Calculated properties

1. In4GaN5 (I-4), +2.4% biaxial strain in the (001) plane: r2SCAN strain normal to the (001) plane -3.204 %
2. intermetallic CuAuSn (I4/mmm, No. 139), +1% equibiaxial strain in (001): r2SCAN strain normal to the (001) plane -1.157 %